compound, symmetry, system, method, result
monoclinic HfLaN3Nb, P21/m, "(100) facet, 16.7 Å film", HSE03, theoretical energy gap 0.00 eV
orthorhombic Pt3Ta, Pmmn, -, r2SCAN, average DOS within approximately ±0.4 eV of the Fermi level 0.502 states/eV per atom
monoclinic AuO2Sr, C2/m, "N at the O position (N_O) (4-fold site), 1 in 12", HSE06, lattice parameter a 7.082 angstrom; unit-cell parameter b 9.888 angstrom; cell length c 3.641 angstrom; ⟨d⟩ from the doped site to its 2 NNs 1.961 angstrom; atomic volume change ΔΩ/Ω0 0.581 %
tetragonal AgGa2LaRh, P4/nmm, "(100) facet, 8.6 Å film", r2SCAN, specific surface energy 1.18 J/m2
MgYRh, P-62m, "(10-10) surface, 6.3 Å film", r2SCAN, theoretical energy gap 0.00 eV
monoclinic Li4N6Si2Sr3, C2/m, "neutral interstitial Cu atom (Cu_i), 45-atom cell", r2SCAN, greatest distance moved by any host atom 1.144 angstrom
tetragonal Ge2Ni3Pt, P4mm, -, r2SCAN+SOC, average DOS within approximately ±0.4 eV of the Fermi level 0.274 states/eV per atom
rhombohedral CHf3N4Zr2, R3m, -, HSEsol, average DOS within approximately ±0.4 eV of the Fermi level 0.240 states/eV per atom
tetragonal Au3Cu, I4/mmm, "(100) facet, 4.0 Å film", LDA, workfunction 5.22 eV
monoclinic AlAs4BGa2, Cm, -, HSE06, volume 20.4 Å3/atom
FePt2, -, "slab cut parallel to the (10-10) plane, about 13 Å thick, with Mn for the outermost Fe", HSE06, average DOS within approximately ±0.2 eV of the Fermi level 0.404 states/eV per atom; degree of spin polarisation around EF -41.84 %; largest on-site spin moment 4.378 μB
monoclinic Al2NPTi6, C2/m, -, r2SCAN+D3(BJ), theoretical energy gap 0.00 eV